[PBEsol] monoclinic GeSiO₄ (space group No. 12), at a pressure of 3 GPa: calculated band gap = 3.10 eV
[r2SCAN] monoclinic NaLiY₂Te₄ (space group No. 8): volume per atom = 30.2 Å³ per atom
[PBEsol+D3(BJ)] tetragonal KMgAs (space group No. 129), with the lattice vectors of KMgSb: average electron effective mass = 0.12 m_0
[PET-MAD-S 1.6 (machine-learned potential)] rhombohedral Hg₄ZnS₅ (space group No. 160): single-crystal elastic constant C44 = 14.57 GPa, VRH Poisson's ratio = 0.376, polycrystalline longitudinal elastic wave velocity vl = 3.355 km/s, shear sound speed (polycrystalline) = 1.496 km/s, ΘD (elastic) = 172.5 K